Formula  Symmetry  Theory  Cell volume per atom [Å³/atom]
Ti₃WC  Pm-3m, #221  DFT (r2SCAN)  14.4